Calculated properties

Q: What does r2SCAN give for WTiSi2C4 (P3m1)?
A: The a-axis length is 3.158 Å, the cell parameter along the c axis is 10.81 Å, the ρ_calc is 5.974 g/cm3, the mean nearest-neighbour (NN) spacing is 1.928 Å and the minimum interatomic distance is 1.851 Å.

Task: estimate the PET-OMAD-S (machine-learned potential) result for Ag substituting for Pd (5-fold site) in La2Pd3ZnSn4 (C222) (1 in 9).
Answer: ΔE_sub 1.07 eV

Task: estimate the PBEsol result for the (11-20) facet of Ta3W3Mo intermetallic (R3m) (9.0 Å thick layer).
Answer: WF 4.78 eV

Task: estimate the HSE06 result for a neutral platinum-on-ruthenium antisite defect (Pt_Ru) in Ru2CoPtAl4 intermetallic (Cmmm) (relative to the pure elements, supercell of 32 atoms) (remark: doubtful: it includes the strain energy of another functional's geometry).
Answer: defect formation enthalpy ΔHf -1.13 eV

Task: estimate the LDA result for GaIn2P2As (Cm) (remark: doubtful: the gap is so narrow that the bands may be inverted).
Answer: hole effective mass mh* harmonically averaged over directions 0.060 m₀

Q: What does PBEsol give for silicon substituting for germanium (Si_Ge) in calcium gallium germanide (Ca5GaGe2) (I4/mcm) (1/8 substitution)?
A: The N(E) within ~0.4 eV of EF is 0.647 states/eV per atom.

Q: What does r2SCAN give for the InSc4GeC2 (11-20) surface (P-6m2) (6.6 Å thick layer)?
A: The γ_surf is 1.43 J m⁻².

Q: What does HSE06 give for a neutral W vacancy in WTiC2 (Pmm2) (32-atom cell)?
A: The N(E) within ~0.4 eV of EF is 0.430 states/eV per atom.

Task: estimate the HSEsol result for Cs2N3Br (P4/mbm).
Answer: calculated smallest direct gap 5.042 eV

Q: What does HSE06 give for iridium substituting for vanadium (Ir_V) in rutile vanadium dioxide (P4_2/mnm) (1/8 substitution) (remark: doubtful: the cell isn't fully relaxed)?
A: The N(E) within ~0.4 eV of EF is 0.018 states/eV per atom, the total magnetization of the cell is 6 Bohr magnetons and the maximum local spin moment is 1.218 Bohr magnetons.

Q: What does r2SCAN give for Lu substituting for Ag in Ag (Fm-3m) (1 in 27)?
A: The N(E) within ~0.4 eV of EF is 0.304 states/eV per atom.

Q: What does PBEsol give for lanthanum substituting for calcium (La_Ca) in calcium silver tantalum sulfide (CaAgTaS4) (Cmcm) (1/4 substitution)?
A: The calculated largest energy gap near the Fermi level is 1.721 eV and the calculated occupied-unoccupied gap is 0.000 eV.

Task: estimate the HISS result for the GeSi3 (100) surface (Pmmn) (7.8 Å film with H-terminated surfaces).
Answer: calculated smallest direct gap 2.163 eV

Task: estimate the r2SCAN result for a neutral Pt-on-In antisite (next to 12 Pt) in Pt11In5 (P2/m) (32-atom cell).
Answer: N(E) within ~0.4 eV of EF 0.574 states/eV per atom

Q: What does SevenNet-l3i5 (machine-learned potential) give for W3P2N (P-62c)?
A: The Voigt–Reuss–Hill shear modulus is 143.5 GPa, the VRH-averaged elastic modulus E is 371.0 GPa, the highest Γ-point phonon frequency of the simulation cell is 589.1 cm⁻¹, the VRH Poisson's ratio is 0.293, the longitudinal wave velocity of the polycrystalline aggregate is 5.975 km/s and the vt (polycrystal) is 3.234 km/s.

Task: estimate the SG4 result for BeZn3S2Se2 (R3m).
Answer: electron effective mass 0.16 m₀

Q: What does r2SCAN give for a neutral vacant germanium site (Va_Ge) in lanthanum zinc gallium germanide (LaZn2GaGe) (P4/nmm) (simulation box of 40 atoms)?
A: The N(E) within ~0.4 eV of EF is 0.257 states/eV per atom.

Q: What does r²SCAN+SOC give for the CrB-type strontium monogermanide (001) surface (Cmcm) (10.3 Å thick layer)?
A: The N(E) within ~0.2 eV of EF is 0.328 states/eV per atom.

Task: estimate the PET-OMat-S (machine-learned potential) result for aluminum substituting for zinc (Al_Zn) (site 1 of 3) in strontium zinc silicide (Sr4Zn3Si) (Pmm2) (1/12 substitution).
Answer: ΔE_sub 0.17 eV

Q: What does PBEsol give for SnGa2NiAg2La3 (Amm2)?
A: The formation energy is -0.52 eV atom⁻¹.

Task: estimate the LDA result for Sc3NO3 (P2_1/m) (remark: doubtful: it includes the strain energy of another functional's geometry).
Answer: formation energy -3.42 eV atom⁻¹

Task: estimate the PBEsol result for a (11-20) surface slab of cesium potassium iodide (Cs2KI3) (t_film ≈ 10 Å, surface ∥ parent {110}_cubic, outermost Cs → Tl).
Answer: mean nearest-neighbour (NN) spacing 3.424 Å, distance between the outermost atomic planes 7.679 Å and first-neighbor distance from a substitutional site to the film's host atoms 3.335 Å

Q: What does PBEsol give for Ti4CrN5 (I4/mmm) (remark: not the ground state)?
A: The lowest ω_opt(Γ) (< 0 if imaginary) is 141.7 cm⁻¹.

Task: estimate the HSE06 result for Ca6O5F (C2/m) (remark: doubtful: it includes the strain energy of another functional's geometry).
Answer: formation energy -2.86 eV atom⁻¹

Q: What does PBEsol give for Fe substituting for Ir (site 1 of 3) in Y2Ir4NiGa3 (C222) (1 in 12)?
A: The N(E) within ~0.4 eV of EF is 0.676 states/eV per atom, the spin polarization ratio near the Fermi energy is -4.69 %, the total magnetization of the cell is 1.96 Bohr magnetons and the maximum local spin moment is 2.230 Bohr magnetons.

Task: estimate the PET-MAD-S 1.6 (machine-learned potential) result for calcium tungsten nitride (Ca3WN3) (P6_3/m).
Answer: elastic constant C44 45.63 GPa, VRH Poisson's ratio 0.323, longitudinal wave velocity of the polycrystalline aggregate 4.441 km/s, vt (polycrystal) 2.270 km/s and Debye temperature from elastic constants 293.3 K

Task: estimate the r2SCAN result for Pd3Cu5 intermetallic (Cmmm).
Answer: a-axis length 6.929 Å, unit-cell parameter b 7.705 Å and cell parameter along the c axis 3.852 Å

Q: What does r²SCAN+SOC give for the (100) facet of calcium rhodium silicide (CaRhSi) (P4/nmm) (14.3 Å thick layer)?
A: The N(E) within ~0.2 eV of EF is 0.521 states/eV per atom.

Task: estimate the r2SCAN result for Ag3SbO4 (P-43n).
Answer: average volume per atom 15.4 Å^3/atom

Task: estimate the PBEsol result for hydrogen substituting for oxygen (H_O) in 3R-cuprous aluminate (1/14 substitution).
Answer: total magnetization of the cell 0.926 Bohr magnetons and maximum local spin moment 0.133 Bohr magnetons

Task: estimate the PBEsol result for C substituting for N (site 1 of 8) in In2Ga3Al3N8 (R3m) (3.12% C).
Answer: calculated largest energy gap near the Fermi level 0.744 eV and calculated occupied-unoccupied gap 0.000 eV

Q: What does HSE06 give for the Z-phase CrNbN (110) surface (10.6 Å thick layer)?
A: The WF is 3.68 eV.